Calculated properties

Task: estimate the r²SCAN result for a substitutional Zn impurity at the Ga site in Pt₄GaSn intermetallic (P4/mmm) (1 in 4).
Answer: lattice parameter a 3.968 Å, length of lattice vector c 6.827 Å, ⟨d⟩ from the doped site to its 8 NNs 2.547 Å and ΔV/V (per-atom volumes) -0.249 %

Q: What does r²SCAN give for the (010) surface of titanium cobalt silicide (TiCoSi) (P2₁/m) (3.6 Å film) (remark: doubtful)?
A: The DOS near E_F (about ±0.2 eV) is 0.617 states/eV per atom, the spin polarization near the Fermi level is 3.60 % and the max. atomic spin moment m_s is 0.773 μB.

Task: estimate the GGA-PBEsol result for ordered Cd₀.₆Zn₀.₄Se₀.₂Te₀.₈ (R3m).
Answer: lowest optical-branch frequency at the BZ center (negative for an imaginary mode) 22.85 cm-1

Task: estimate the GGA-PBEsol result for a neutral Zn-on-Sn antisite defect in zinc tin selenide (Zn₂SnSe₄) (P4̄2m) (28-atom cell, from the pure elements).
Answer: formation energy E_f 1.36 eV

Task: estimate the HSE result for the HfTi₂C₂N(112̄0) surface (P3m1) (7.8 Å film).
Answer: calculated band gap 0.00 eV

Task: estimate the SOGGA result for a substitutional Zn impurity at the Li site in lithium thallium bismuth chloride (Li₂TlBiCl₆) (R3̄) (1 in 6) (remark: doubtful: it includes the strain energy of another functional's geometry).
Answer: energy of substitution 3.20 eV

Q: What does r²SCAN give for Nb₂CoIrPb₂ intermetallic (P4̄m2) (remark: doubtful)?
A: The reciprocal of the direction-averaged inverse hole effective mass is 0.439 m0.

Q: What does GGA-PBEsol give for the (110) surface of ZrCuGa intermetallic (F4̄3m) (12.5 Å film)?
A: The DOS near E_F (about ±0.2 eV) is 0.466 states/eV per atom.

Task: estimate the PBE0 result for magnesium zinc oxide (MgZn₆O₇) (R3m).
Answer: calculated largest energy gap near the Fermi level 3.291 eV and calculated occupied-unoccupied gap 3.291 eV

Q: What does HSE give for a substitutional Mg impurity at the Hf site in scheelite-type HfGeO₄ (1 in 4)?
A: The calculated largest energy gap near the Fermi level is 3.857 eV, the calculated occupied-unoccupied gap is 1.594 eV, the total spin magnetic moment of the cell is 2 μB and the max. atomic spin moment m_s is 0.471 μB.

Q: What does HSE give for a substitutional B impurity at the S site in Sc₄SbS₂ (P2₁/m) (1 in 8) (remark: doubtful: it includes the strain energy of another functional's geometry)?
A: The energy of substitution is 2.78 eV.

Task: estimate the r2SCAN+SOC result for the V₄InC₂Sb(112̄0) surface (P6̄m2) (7.7 Å film).
Answer: DOS near E_F (about ±0.2 eV) 0.717 states/eV per atom

Task: estimate the HISS result for ordered AlP₀.₅As₀.₅ (I4̄2d).
Answer: calculated lowest direct bandgap 2.467 eV and reciprocal of the direction-averaged inverse hole effective mass 0.310 m0

Q: What does TPSS give for a neutral Si vacancy (next to 1 Ge and 3 Si) in GeSi2 (Pmna) (24-atom cell, Si-rich) (remark: doubtful: it includes the strain energy of another functional's geometry)?
A: The formation energy E_f is 2.30 eV.

Q: What does DFT-LDA give for AlInN2 (Cmmm)?
A: The calculated band gap is 1.42 eV.
Experimentally, Al0.5In0.5N (alloy, wurtzite, P63mc) has an optical gap of 2.56 eV (film, sputtered on sapphire, degenerate n-type 10^20-10^21 cm-3, Burstein-Moss shifted).

Q: What does HSE give for the (110) surface of Ti₃NbFe₂ intermetallic (P4/mmm) (4.1 Å film)?
A: The calculated band gap is 0.00 eV.